Calculated properties

LiAlNb2TeSe3Cl3 (R3, rhombohedral) | optB86b-vdW | mass density 4.10 g cm⁻³ | energy above the lowest-energy combination of other phases 56 meV/atom | N(E_F) 0.27 per eV per atom
Ca3Al2Si3O12 (Ia-3d, cubic) | r2SCAN | mass density 3.60 g cm⁻³ | energy above the lowest-energy combination of other phases -28 meV/atom | cohesive energy 6.38 eV atom⁻¹; vs experiment: density = 3.594 g/cm³ (grossular garnet)
ZrNbRh6 (P63/mmc, hexagonal) | r2SCAN | mass density 11.25 g cm⁻³ | energy above the lowest-energy combination of other phases 13 meV/atom | cohesive energy 6.24 eV atom⁻¹ | N(E_F) 0.71 per eV per atom
TiSi39C40 (Pm) | r2SCAN | mass density 3.24 g cm⁻³ | energy above the lowest-energy combination of other phases 29 meV/atom | cohesive energy 6.43 eV atom⁻¹